BeHg3S4 (P-43m), at 0.5 GPa by r2SCAN meta-GGA → harmonic mean of the directional hole effective masses 0.876 m0, median photon energy hν for optical transitions 4.748 eV